[DFT (PBEsol)] indium hafnium nitride InHf6N3 (space group P21/m, #11): E_form = -1.2 eV per atom
[r2SCAN+rVV10] thallium indium sulfide TlInS (space group P31m, #157): E_form = -0.4 eV per atom
[r2SCAN+rVV10] 1T-titanium disulfide: E_form = -1.5 eV per atom; vs experiment: formation enthalpy -407.1 kJ/mol, or -1.4064 eV/atom (A (low-temperature solid), 298 K)
[r2SCAN meta-GGA] bismuth cadmium oxide Bi3Cd5O12 (space group P-62m, #189): E_form = -1.1 eV per atom
[r2SCAN meta-GGA] CuPdS2 (space group P42/mmc): E_form = -0.3 eV per atom
[r2SCAN+U] Mn5Fe4O12 (space group P-1): E_form = -1.9 eV per atom
[r2SCAN meta-GGA] Ba3SnN (space group P4/mmm): E_form = -0.7 eV per atom
[r2SCAN meta-GGA] OsSi15C16 (space group Cm): E_form = -0.1 eV per atom